Computed values

We ran PBEsol+SOC on cubic ZnMn3O4 (P-43m, No. 215) (remark: not the ground state; doubtful: it includes the strain energy of another functional's geometry) and found that its energy of mixing from ZnO and MnO in the F-43m structure is -18.66 meV/atom.